Crystal & Symmetry & Theory & Result & lab value \\
\hline
rocksalt BaO & - & vdW-DF2 & bulk modulus 67 GPa & bulk modulus 66.2 GPa (halite, isothermal) \\
Ni$_3$Sn$_4$ intermetallic & C2/m & vdW-DF3-opt2 & bulk modulus 104 GPa & - \\
BaB6 & Pm-3m & BLYP & isotropic shear modulus 124 GPa; isotropic Young's modulus 286 GPa; isotropic Poisson's ratio 0.152; elastic constant C11 357 GPa; elastic constant C12 26.6 GPa; elastic constant C13 26.6 GPa & Young's modulus 385 GPa (298 K) \\
eta-TiNi$_3$ & - & PET-OMATPES (a learned potential that was trained on r2SCAN), at its own relaxed structure and not DFT's & formation energy -0.5 eV/atom & formation enthalpy -140.16 kJ/mol, or -0.36317 eV/atom (298 K) \\